{"formula": "21R-SiC", "sg": "R3m", "xc": "DFT-PBEsol", "relative energy E_rel vs. the P63mc (form 1) polymorph [meV atom⁻¹]": -0.10}